DFT results

orthorhombic perovskite samarium scandium oxide | B3LYP | formation energy -3.8 eV per atom